Relaxed structures from a DFT study of Ag on Ga's site in GaAs (F-43m)

They can include metastable forms and reference structures, such as a clean host or a free molecule. Learned potentials proposed many of the starting structures, and made any amorphous part.

A periodic cell (AgAs108Ga107, charge -2), relaxed in HSE06:
216
Lattice="0 0 -17.0037 17.0042 0 0 0 -17.0043 0" pbc="T T T"
Ga 5.681 -11.324 -16.999
Ga 11.323 -5.681 -16.999
Ga 2.832 -14.173 -16.949
Ga 14.173 -2.832 -16.95
As 1.447 -15.552 -15.556
As 7.08 -15.588 -15.588
As 12.775 -15.592 -15.589
As 9.921 -12.754 -15.586
As 15.592 -12.775 -15.589
As 4.276 -12.727 -15.586
As 1.416 -9.922 -15.588
As 7.093 -9.91 -15.583
As 12.754 -9.922 -15.586
As 4.249 -7.081 -15.587
As 9.91 -7.094 -15.583
As 15.588 -7.081 -15.588
As 12.727 -4.276 -15.587
As 1.411 -4.227 -15.592
As 7.081 -4.249 -15.587
As 4.227 -1.412 -15.592
As 9.922 -1.416 -15.588
As 15.552 -1.448 -15.556
Ga 2.828 -16.95 -14.175
Ga 0.054 -14.173 -14.171
Ga 5.666 -14.166 -14.166
Ga 11.352 -14.185 -14.183
Ga 14.185 -11.352 -14.183
Ga 2.838 -11.337 -14.166
Ga 8.505 -11.339 -14.17
Ga 0 -8.502 -14.172
Ga 5.665 -8.498 -14.171
Ga 11.339 -8.505 -14.17
Ga 2.818 -5.651 -14.186
Ga 8.498 -5.665 -14.171
Ga 14.166 -5.666 -14.166
Ga 5.651 -2.818 -14.186
Ga 11.337 -2.838 -14.166
Ga 16.95 -2.828 -14.176
Ga 14.173 -0.054 -14.171
Ga 8.502 0 -14.172
As 9.921 -15.586 -12.754
As 15.59 -15.59 -12.776
As 7.089 -12.75 -12.75
As 12.757 -12.758 -12.757
As 4.253 -9.914 -12.751
As 9.921 -9.921 -12.752
As 15.586 -9.921 -12.754
As 1.417 -7.081 -12.755
As 7.083 -7.083 -12.752
As 12.75 -7.089 -12.75
As 9.914 -4.253 -12.751
As 4.245 -4.245 -12.759
As 1.411 -1.411 -12.777
As 7.081 -1.417 -12.755
As 4.274 -15.587 -12.73
As 1.417 -12.727 -12.728
As 15.587 -4.274 -12.73
As 12.727 -1.417 -12.728
Ga 14.185 -14.185 -11.351
Ga 2.819 -2.818 -11.353
Ga 0 0.001 -11.356
Ga 5.68 -16.998 -11.324
Ga 2.838 -14.166 -11.338
Ga 8.506 -14.17 -11.338
Ga 0.004 -11.323 -11.323
Ga 5.668 -11.336 -11.336
Ga 11.342 -11.342 -11.341
Ga 2.833 -8.498 -11.339
Ga 8.502 -8.502 -11.338
Ga 14.17 -8.505 -11.338
Ga 5.661 -5.661 -11.343
Ga 11.336 -5.668 -11.336
Ga 16.998 -5.679 -11.325
Ga 8.498 -2.833 -11.339
Ga 14.166 -2.838 -11.338
Ga 11.323 -0.005 -11.323
As 1.416 -15.588 -9.923
As 7.093 -15.583 -9.911
As 12.754 -15.587 -9.921
As 4.254 -12.75 -9.915
As 9.921 -12.752 -9.92
As 15.586 -12.754 -9.921
As 1.421 -9.91 -9.911
As 7.086 -9.918 -9.918
As 12.752 -9.921 -9.92
As 4.252 -7.083 -9.921
As 9.918 -7.086 -9.918
As 15.583 -7.093 -9.911
As 7.083 -4.252 -9.921
As 12.75 -4.254 -9.915
As 1.417 -4.249 -9.923
As 4.249 -1.417 -9.923
As 9.91 -1.421 -9.911
As 15.588 -1.416 -9.924
Ga 0 -14.173 -8.501
Ga 5.666 -14.17 -8.499
Ga 11.339 -14.171 -8.504
Ga 2.834 -11.339 -8.499
Ga 8.503 -11.338 -8.501
Ga 14.171 -11.339 -8.504
Ga -0.001 -8.502 -8.502
Ga 5.666 -8.502 -8.502
Ga 11.338 -8.503 -8.501
Ga 2.833 -5.665 -8.506
Ga 8.502 -5.666 -8.502
Ga 14.17 -5.666 -8.499
Ga 0 -2.831 -8.502
Ga 5.665 -2.833 -8.506
Ga 11.339 -2.834 -8.499
Ga 2.831 0 -8.502
Ga 8.502 0.001 -8.502
Ga 14.173 0 -8.501
As 4.25 -15.586 -7.083
As 9.912 -15.584 -7.093
As 15.589 -15.589 -7.08
As 1.418 -12.754 -7.083
As 7.084 -12.752 -7.083
As 12.752 -12.752 -7.087
As 4.252 -9.921 -7.084
As 9.919 -9.919 -7.085
As 15.584 -9.912 -7.093
As 1.421 -7.093 -7.094
As 7.086 -7.086 -7.086
As 12.752 -7.084 -7.083
As 4.253 -4.253 -7.09
As 9.921 -4.252 -7.084
As 15.586 -4.25 -7.083
As 1.416 -1.416 -7.082
As 7.093 -1.421 -7.094
As 12.754 -1.418 -7.083
Ga 11.325 -17 -5.679
Ga 2.82 -14.185 -5.652
Ga 8.5 -14.171 -5.665
Ga 14.168 -14.168 -5.664
Ga 5.663 -11.342 -5.662
Ga 11.337 -11.337 -5.667
Ga 17 -11.325 -5.679
Ga 2.834 -8.505 -5.666
Ga 8.503 -8.503 -5.666
Ga 14.171 -8.5 -5.665
Ga 0.004 -5.681 -5.681
Ga 5.668 -5.668 -5.668
Ga 11.342 -5.663 -5.662
Ga 2.838 -2.838 -5.667
Ga 8.505 -2.834 -5.666
Ga 14.185 -2.82 -5.652
Ga 5.681 -0.004 -5.681
Ga 0.001 -0.001 -5.647
As 12.731 -15.589 -4.273
As 9.917 -12.752 -4.252
As 15.589 -12.731 -4.273
As 1.418 -9.922 -4.25
As 7.084 -9.921 -4.252
As 12.752 -9.917 -4.252
As 4.254 -7.089 -4.254
As 9.921 -7.084 -4.252
As 1.417 -4.276 -4.277
As 7.089 -4.254 -4.254
As 4.276 -1.417 -4.277
As 9.921 -1.418 -4.25
As 1.415 -15.592 -4.229
As 7.083 -15.587 -4.25
As 4.247 -12.758 -4.247
As 15.586 -7.083 -4.25
As 12.758 -4.247 -4.247
As 15.591 -1.415 -4.229
Ga 14.175 -16.954 -2.829
Ga 5.653 -14.185 -2.82
Ga 11.34 -14.168 -2.836
Ga 16.954 -14.175 -2.829
Ga 2.82 -11.352 -2.82
Ga 8.5 -11.339 -2.833
Ga 14.168 -11.34 -2.836
Ga 0 -8.503 -2.831
Ga 5.666 -8.506 -2.834
Ga 11.339 -8.5 -2.833
Ga 2.838 -5.666 -2.838
Ga 8.505 -5.666 -2.834
Ga 14.185 -5.653 -2.82
Ga 0.054 -2.832 -2.831
Ga 5.666 -2.838 -2.838
Ga 11.352 -2.821 -2.82
Ga 2.832 -0.054 -2.831
Ga 8.503 0 -2.831
As 1.447 -1.447 -1.452
As 4.228 -15.59 -1.414
As 9.924 -15.589 -1.415
As 15.555 -15.555 -1.45
As 1.415 -12.775 -1.413
As 7.083 -12.754 -1.418
As 12.731 -12.731 -1.415
As 4.25 -9.921 -1.418
As 9.912 -9.912 -1.42
As 15.589 -9.924 -1.416
As 1.416 -7.081 -1.417
As 7.093 -7.093 -1.421
As 12.754 -7.083 -1.418
As 4.274 -4.274 -1.418
As 9.921 -4.25 -1.418
As 15.59 -4.228 -1.414
As 7.08 -1.416 -1.417
As 12.775 -1.415 -1.413
Ga 14.175 -14.175 -0.05
Ga 2.828 -2.828 -0.055
Ag 17.002 -17.002 -0.001
Ga 8.503 -14.173 0
Ga 0.001 -11.357 0.001
Ga 11.325 -11.325 -0.005
Ga 2.831 -8.502 0
Ga 8.502 -8.502 -0.001
Ga 14.173 -8.503 0
Ga 5.679 -5.68 -0.006
Ga 0 -5.648 -0.001
Ga 8.502 -2.831 0
Ga 5.648 0 -0.001
Ga 11.357 -0.001 0.001

A periodic cell (AgAs108Ga107, charge -1, net moment 1 μB), relaxed in HSE06:
216
Lattice="0 0 -17.0037 17.0042 0 0 0 -17.0043 0" pbc="T T T"
Ga 2.826 -14.179 -16.998
Ga 0.002 -11.334 -16.999
Ga 11.343 -11.327 -17.002
Ga 14.188 -8.477 -16.986
Ga 11.355 -5.652 -16.989
Ga 0.048 -5.636 -16.984
Ga 8.506 -2.832 -17.002
Ga 14.175 -2.778 -17.002
As 1.403 -15.602 -15.598
As 7.087 -15.586 -15.589
As 12.725 -15.559 -15.59
As 4.248 -12.754 -15.589
As 15.588 -12.756 -15.586
As 9.914 -12.741 -15.59
As 1.417 -9.912 -15.585
As 7.095 -9.926 -15.59
As 12.761 -9.909 -15.584
As 4.281 -7.111 -15.589
As 9.926 -7.08 -15.585
As 15.603 -7.049 -15.574
As 1.503 -4.254 -15.611
As 7.086 -4.251 -15.588
As 12.778 -4.235 -15.581
As 4.251 -1.428 -15.602
As 9.924 -1.416 -15.586
As 15.56 -1.366 -15.614
Ga 14.156 -17.002 -14.222
Ga -0.001 -14.184 -14.17
Ga 5.667 -14.172 -14.174
Ga 11.323 -14.155 -14.173
Ga 2.832 -11.334 -14.171
Ga 8.502 -11.337 -14.172
Ga 14.175 -11.334 -14.168
Ga 0.005 -8.482 -14.165
Ga 5.683 -8.516 -14.172
Ga 11.338 -8.5 -14.165
Ga 2.849 -5.675 -14.212
Ga 8.505 -5.666 -14.168
Ag 16.992 -2.852 -14.181
Ga 5.662 -2.835 -14.17
Ga 11.35 -2.83 -14.165
Ga 2.821 -0.021 -14.185
Ga 8.506 0 -14.171
Ga 14.197 -5.631 -14.127
As 4.247 -15.593 -12.76
As 9.92 -15.585 -12.752
As 15.576 -15.601 -12.766
As 1.413 -12.754 -12.757
As 7.083 -12.754 -12.753
As 12.753 -12.752 -12.753
As 4.249 -9.916 -12.753
As 9.918 -9.922 -12.751
As 15.589 -9.912 -12.754
As 1.417 -7.061 -12.754
As 7.088 -7.088 -12.752
As 4.252 -4.262 -12.758
As 9.922 -4.249 -12.753
As 7.086 -1.418 -12.755
As 12.767 -1.415 -12.752
As 12.752 -7.083 -12.75
As 15.567 -4.251 -12.659
As 1.469 -1.398 -12.691
Ga 2.826 -14.178 -11.343
Ga 8.501 -14.173 -11.338
Ga 14.175 -14.179 -11.344
Ga -0.001 -11.334 -11.338
Ga 5.661 -11.338 -11.339
Ga 11.338 -11.338 -11.336
Ga 2.824 -8.488 -11.346
Ga 8.501 -8.505 -11.335
Ga 14.17 -8.499 -11.331
Ga 5.668 -5.667 -11.339
Ga 11.334 -5.671 -11.33
Ga 16.968 -5.676 -11.318
Ga 14.14 -2.869 -11.307
Ga 2.848 -2.847 -11.321
Ga 8.505 -2.835 -11.335
Ga 5.665 -0.005 -11.34
Ga 11.345 -0.008 -11.345
Ga 16.989 -0.015 -11.341
As 1.41 -15.589 -9.918
As 7.081 -15.588 -9.922
As 12.753 -15.588 -9.92
As 4.247 -12.759 -9.924
As 9.917 -12.754 -9.92
As 15.585 -12.753 -9.922
As 1.418 -9.916 -9.921
As 7.081 -9.923 -9.92
As 12.751 -9.921 -9.918
As 4.25 -7.084 -9.92
As 9.916 -7.09 -9.916
As 15.585 -7.11 -9.889
As 1.414 -4.262 -9.915
As 7.088 -4.253 -9.917
As 12.717 -4.256 -9.882
As 4.265 -1.42 -9.904
As 9.919 -1.415 -9.918
As 15.572 -1.425 -9.915
Ga 5.665 -14.172 -8.505
Ga 11.337 -14.172 -8.505
Ga 16.999 -14.169 -8.501
Ga 2.832 -11.338 -8.509
Ga 8.501 -11.337 -8.503
Ga 14.17 -11.337 -8.502
Ga -0.001 -8.516 -8.487
Ga 5.665 -8.503 -8.505
Ga 11.337 -8.503 -8.499
Ga 2.832 -5.668 -8.5
Ga 8.503 -5.67 -8.5
Ga 14.166 -5.673 -8.497
Ga 0 -2.835 -8.506
Ga 5.678 -2.838 -8.493
Ga 11.317 -2.834 -8.481
Ga 2.83 -0.005 -8.505
Ga 8.5 0 -8.506
Ga 14.17 -0.001 -8.5
As 4.249 -15.587 -7.089
As 9.916 -15.585 -7.088
As 15.585 -15.584 -7.081
As 1.418 -12.753 -7.087
As 7.083 -12.754 -7.087
As 12.75 -12.752 -7.087
As 4.251 -9.923 -7.089
As 9.918 -9.92 -7.084
As 15.584 -9.926 -7.076
As 1.418 -7.089 -7.081
As 7.085 -7.089 -7.086
As 12.751 -7.088 -7.077
As 4.254 -4.254 -7.081
As 9.911 -4.255 -7.072
As 15.586 -4.251 -7.084
As 1.415 -1.418 -7.083
As 7.088 -1.414 -7.082
As 12.749 -1.415 -7.08
Ga 11.334 -17 -5.668
Ga 2.832 -14.173 -5.669
Ga 8.501 -14.17 -5.669
Ga 14.168 -14.165 -5.667
Ga -0.002 -11.337 -5.669
Ga 5.667 -11.337 -5.669
Ga 11.337 -11.334 -5.666
Ga 2.836 -8.506 -5.669
Ga 8.504 -8.501 -5.666
Ga 14.172 -8.499 -5.661
Ga 0.002 -5.667 -5.665
Ga 5.672 -5.671 -5.668
Ga 11.341 -5.667 -5.66
Ga 2.835 -2.835 -5.665
Ga 8.502 -2.832 -5.669
Ga 14.172 -2.832 -5.664
Ga -0.001 0.001 -5.664
Ga 5.664 0 -5.669
As 7.082 -15.586 -4.253
As 12.749 -15.58 -4.255
As 4.25 -12.755 -4.253
As 9.918 -12.751 -4.252
As 15.584 -12.74 -4.256
As 1.42 -9.924 -4.254
As 7.086 -9.92 -4.253
As 4.256 -7.091 -4.256
As 7.099 -4.256 -4.26
As 4.252 -1.415 -4.251
As 9.911 -1.412 -4.258
As 1.418 -15.585 -4.25
As 12.753 -9.916 -4.247
As 9.923 -7.086 -4.248
As 15.589 -7.081 -4.245
As 1.418 -4.25 -4.248
As 12.756 -4.249 -4.245
As 15.588 -1.415 -4.247
Ga 5.689 -2.835 -2.853
Ga 8.501 -17.001 -2.835
Ga 14.165 -16.997 -2.836
Ga 5.665 -14.172 -2.833
Ga 11.337 -14.165 -2.833
Ga 17.001 -14.155 -2.847
Ga 2.835 -11.339 -2.832
Ga 8.504 -11.334 -2.833
Ga 14.172 -11.326 -2.827
Ga 0.006 -8.503 -2.835
Ga 5.671 -8.503 -2.833
Ga 11.344 -8.495 -2.827
Ga 2.841 -5.672 -2.838
Ga 8.51 -5.667 -2.829
Ga 14.186 -5.652 -2.816
Ga 0.004 -2.831 -2.821
Ga 11.327 -2.827 -2.843
Ga 2.825 -0.008 -2.826
As 4.289 -4.257 -1.455
As 4.249 -15.589 -1.417
As 9.915 -15.581 -1.421
As 15.584 -15.559 -1.446
As 1.417 -12.752 -1.416
As 7.084 -12.752 -1.42
As 12.753 -12.744 -1.417
As 4.253 -9.922 -1.42
As 9.923 -9.916 -1.417
As 15.59 -9.909 -1.409
As 1.422 -7.088 -1.424
As 7.094 -7.088 -1.419
As 12.761 -7.076 -1.409
As 9.926 -4.249 -1.413
As 15.595 -4.236 -1.394
As 1.418 -1.417 -1.403
As 7.089 -1.415 -1.42
As 12.733 -1.41 -1.437
Ga 11.335 -16.997 -0.005
Ga 8.502 -14.166 -0.002
Ga 14.167 -14.17 -0.004
Ga 5.668 -11.338 -0.001
Ga 2.839 -8.5 -0.002
Ga 8.51 -8.499 0.002
Ga 5.673 -5.673 -0.005
Ga 2.86 -2.875 -0.031
Ga 5.667 -0.003 0.002
Ga 16.952 0.001 -0.016

A periodic cell (AgAs108Ga107, net moment 2 μB), relaxed in HSE06:
216
Lattice="0 0 -17.0037 17.0042 0 0 0 -17.0043 0" pbc="T T T"
Ga 0.004 -5.667 -17
Ga 5.682 -5.682 -16.998
Ga 2.862 -2.863 -16.997
Ga 5.667 -0.004 -17
As 7.086 -15.588 -15.587
As 12.766 -15.58 -15.603
As 4.253 -12.751 -15.585
As 9.921 -12.753 -15.589
As 15.58 -12.766 -15.602
As 1.415 -9.92 -15.589
As 7.087 -9.92 -15.585
As 12.753 -9.921 -15.589
As 4.255 -7.091 -15.585
As 9.92 -7.087 -15.585
As 15.588 -7.087 -15.587
As 1.425 -4.26 -15.578
As 7.09 -4.255 -15.585
As 12.752 -4.253 -15.585
As 4.26 -1.425 -15.578
As 9.92 -1.415 -15.589
As 1.482 -15.578 -15.521
As 15.579 -1.484 -15.522
Ga 14.176 -17 -14.179
Ga 5.669 -14.174 -14.17
Ga 11.344 -14.175 -14.179
Ga 17 -14.175 -14.178
Ga 2.831 -11.336 -14.172
Ga 8.505 -11.34 -14.172
Ga 14.175 -11.344 -14.179
Ga 0.001 -8.504 -14.169
Ga 5.67 -8.506 -14.169
Ga 11.339 -8.504 -14.172
Ga 2.839 -5.676 -14.165
Ga 8.506 -5.67 -14.169
Ga 14.174 -5.669 -14.17
Ga 5.675 -2.839 -14.165
Ga 11.336 -2.831 -14.173
Ga 8.504 -0.001 -14.169
Ga 0.006 -2.863 -14.141
Ga 2.862 -0.006 -14.141
As 9.922 -15.586 -12.757
As 15.59 -15.589 -12.753
As 1.419 -12.751 -12.751
As 7.085 -12.753 -12.754
As 12.755 -12.755 -12.757
As 4.252 -9.922 -12.752
As 9.919 -9.919 -12.755
As 15.586 -9.922 -12.757
As 7.086 -7.086 -12.752
As 12.752 -7.085 -12.754
As 9.922 -4.252 -12.752
As 12.752 -1.419 -12.752
As 4.275 -15.587 -12.729
As 1.419 -7.09 -12.749
As 4.254 -4.254 -12.75
As 15.586 -4.275 -12.729
As 1.425 -1.425 -12.744
As 7.09 -1.419 -12.749
Ga 11.336 -16.999 -11.334
Ga 2.834 -14.174 -11.335
Ga 8.503 -14.17 -11.339
Ga 14.17 -14.17 -11.338
Ga 5.668 -11.339 -11.336
Ga 11.337 -11.337 -11.341
Ga 16.999 -11.335 -11.334
Ga 2.835 -8.506 -11.334
Ga 8.503 -8.503 -11.337
Ga 14.17 -8.503 -11.339
Ga 0.005 -5.682 -11.322
Ga 5.67 -5.67 -11.334
Ga 11.338 -5.668 -11.336
Ga 2.839 -2.839 -11.328
Ga 8.506 -2.835 -11.334
Ga 14.174 -2.834 -11.335
Ga 0.004 -0.004 -11.337
Ga 5.682 -0.005 -11.322
As 1.416 -15.588 -9.917
As 7.089 -15.584 -9.915
As 12.753 -15.586 -9.919
As 4.25 -12.753 -9.918
As 9.917 -12.751 -9.924
As 15.586 -12.753 -9.919
As 1.419 -9.92 -9.917
As 7.084 -9.918 -9.92
As 12.75 -9.917 -9.924
As 4.252 -7.086 -9.918
As 9.918 -7.084 -9.92
As 15.584 -7.089 -9.914
As 1.419 -4.255 -9.914
As 7.086 -4.251 -9.918
As 12.752 -4.25 -9.918
As 4.255 -1.419 -9.914
As 9.92 -1.418 -9.917
As 15.588 -1.416 -9.917
Ga 8.501 -17.001 -8.503
Ga -0.001 -14.171 -8.5
Ga 5.665 -14.17 -8.501
Ga 11.333 -14.167 -8.507
Ga 2.832 -11.34 -8.499
Ga 8.5 -11.335 -8.504
Ga 14.167 -11.333 -8.507
Ga 5.667 -8.503 -8.501
Ga 11.335 -8.5 -8.504
Ga 17.001 -8.501 -8.503
Ga 2.835 -5.67 -8.498
Ga 8.503 -5.667 -8.501
Ga 14.17 -5.665 -8.501
Ga 0.001 -2.835 -8.5
Ga 5.67 -2.835 -8.498
Ga 11.339 -2.832 -8.5
Ga 2.834 -0.001 -8.5
Ga 14.171 0.001 -8.5
As 4.247 -15.586 -7.082
As 9.909 -15.582 -7.095
As 15.585 -15.585 -7.082
As 1.415 -12.753 -7.083
As 7.08 -12.751 -7.087
As 12.746 -12.747 -7.094
As 4.249 -9.919 -7.085
As 9.916 -9.916 -7.088
As 15.582 -9.909 -7.095
As 1.418 -7.087 -7.084
As 7.084 -7.084 -7.086
As 12.75 -7.08 -7.087
As 4.252 -4.252 -7.082
As 9.919 -4.249 -7.085
As 15.586 -4.247 -7.082
As 1.414 -1.415 -7.084
As 7.086 -1.418 -7.084
As 12.753 -1.415 -7.083
Ga 5.669 -16.999 -5.668
Ga 11.321 -16.999 -5.683
Ga 2.825 -14.175 -5.66
Ga 8.497 -14.167 -5.671
Ga 14.161 -14.161 -5.675
Ga 5.663 -11.337 -5.667
Ga 11.332 -11.333 -5.671
Ga 16.999 -11.321 -5.684
Ga 2.832 -8.504 -5.665
Ga 8.5 -8.5 -5.669
Ga 14.166 -8.497 -5.671
Ga 5.668 -5.668 -5.666
Ga 11.337 -5.663 -5.667
Ga 16.999 -5.67 -5.669
Ga 2.831 -2.831 -5.668
Ga 8.504 -2.832 -5.664
Ga 14.174 -2.825 -5.66
Ga -0.001 0.001 -5.661
As 7.085 -15.586 -4.251
As 12.722 -15.576 -4.282
As 9.91 -12.747 -4.258
As 15.576 -12.722 -4.282
As 1.415 -9.921 -4.252
As 7.08 -9.917 -4.254
As 12.746 -9.91 -4.258
As 4.25 -7.085 -4.252
As 9.917 -7.08 -4.254
As 15.586 -7.085 -4.251
As 1.419 -4.253 -4.253
As 7.085 -4.25 -4.251
As 4.252 -1.419 -4.252
As 9.921 -1.415 -4.251
As 1.401 -15.58 -4.238
As 4.247 -12.755 -4.249
As 12.755 -4.247 -4.249
As 15.58 -1.401 -4.238
Ga 14.154 -16.949 -2.85
Ga 16.949 -14.153 -2.851
Ga 2.825 -17 -2.829
Ga 5.666 -14.17 -2.834
Ga 11.329 -14.161 -2.843
Ga 2.825 -11.344 -2.83
Ga 8.497 -11.333 -2.837
Ga 14.161 -11.329 -2.843
Ga -0.001 -8.505 -2.833
Ga 5.665 -8.503 -2.834
Ga 11.332 -8.497 -2.838
Ga 2.834 -5.669 -2.831
Ga 8.503 -5.665 -2.834
Ga 14.17 -5.667 -2.834
Ga 5.669 -2.834 -2.83
Ga 11.344 -2.825 -2.83
Ga 16.999 -2.826 -2.83
Ga 8.504 0.001 -2.833
As 15.543 -15.541 -1.462
As 4.251 -15.589 -1.415
As 9.922 -15.585 -1.419
As 1.401 -12.766 -1.424
As 7.085 -12.753 -1.418
As 12.722 -12.722 -1.428
As 4.247 -9.922 -1.418
As 9.909 -9.909 -1.422
As 15.585 -9.922 -1.419
As 1.416 -7.087 -1.416
As 7.089 -7.089 -1.42
As 12.753 -7.085 -1.418
As 4.275 -4.275 -1.418
As 15.589 -4.252 -1.415
As 9.922 -4.247 -1.418
As 1.482 -1.483 -1.425
As 7.086 -1.416 -1.416
As 12.766 -1.401 -1.424
Ga 14.154 -14.153 -0.055
Ag 16.985 -16.985 -0.019
Ga 2.825 -14.175 -0.004
Ga 8.504 -14.171 -0.001
Ga -0.001 -11.343 -0.001
Ga 5.67 -11.335 -0.005
Ga 11.321 -11.321 -0.005
Ga 2.835 -8.504 0.001
Ga 8.501 -8.501 -0.004
Ga 14.171 -8.505 -0.001
Ga 11.335 -5.67 -0.005
Ga 8.504 -2.834 0.001
Ga 14.175 -2.826 -0.005
Ga 11.343 0.001 -0.001
